Calculated properties

Ta (P42/mnm), chromium interstitial migration / optB86b-vdW on r2SCAN geometries (remark: the same calculation in r2SCAN missed its lab check) / maximum saddle-point energy along the path, referenced to the guest atom on a substitutional site: 3.49 eV